Computed values

crystal & space group & case & method & remark & result \\
\hline
Ti2MgHfAs2 & I4mm & - & vdW-DF-C09 & doubtful: the average over energy may be far from the value at the Fermi level itself, and can even change the other way & density of states within about 0.2 eV of the Fermi level 0.982 states/eV per atom \\
Ti2Zr2C3 & C2/m & strained +1.5% in shear between [001] and [010] & SCAN+rVV10 & - & density of states within about 0.2 eV of the Fermi level 0.386 states/eV per atom \\
FeNi2Ga & P4/mmm & at 7.5 GPa & mTASK & - & density of states within about 0.2 eV of the Fermi level 0.356 states/eV per atom; mean Fermi velocity 4.948 10⁵ m/s; spin polarisation near the Fermi level -5.61 %; largest spin moment on one atom 3.001 μB \\
Li4Au4Ge & I4/mmm & - & DFT-HSE06 & - & density of states within about 0.2 eV of the Fermi level 0.277 states/eV per atom \\
ordered Sc3Mg0.5Zn0.5O & Fm-3m & (110) plane strained biaxially by +0.8% & DFT-HSE06 & - & density of states within about 0.2 eV of the Fermi level 0.418 states/eV per atom; energy relative to the unstrained cell 1.583 meV/atom; mean in-plane stress, positive in tension 1.788 GPa \\
TaTiCo3Cu & R3m & +0.8% uniaxial strain along [0001] & DFT-PBEsol & - & density of states within about 0.2 eV of the Fermi level 1.280 states/eV per atom; energy relative to the unstrained cell 0.896 meV/atom; uniaxial stress, positive in tension 2.581 GPa \\
AuCd-type PtNb & - & strained +3.6% in shear between [010] and [001] & DFT-PBEsol & - & density of states within about 0.2 eV of the Fermi level 0.849 states/eV per atom; mean Fermi velocity 4.046 10⁵ m/s; energy relative to the unstrained cell 5.213 meV/atom; shear stress 2.901 GPa \\
TiCo2Ni & I-4m2 & - & GAM & doubtful & density of states within about 0.2 eV of the Fermi level 0.965 states/eV per atom; mean Fermi velocity 2.486 10⁵ m/s; spin polarisation near the Fermi level -57.98 %; largest spin moment on one atom 1.558 μB \\
MoTa2S2Se4 & P3m1 & - & HSEsol & - & density of states within about 0.2 eV of the Fermi level 0.348 states/eV per atom \\
Hf2MnIr2NiAl2 & P-4m2 & - & DFT (LDA) & - & density of states within about 0.2 eV of the Fermi level 0.526 states/eV per atom \\
PtNi5Ru4 & Amm2 & - & DFT-r2SCAN & - & density of states within about 0.2 eV of the Fermi level 1.309 states/eV per atom \\
GaRhCr3V3 & R3 & at the lattice parameters of V3Mo3RhGa & DFT-PBEsol & - & density of states within about 0.2 eV of the Fermi level 1.187 states/eV per atom; spin polarisation near the Fermi level 1.19 %; largest spin moment on one atom 1.134 μB \\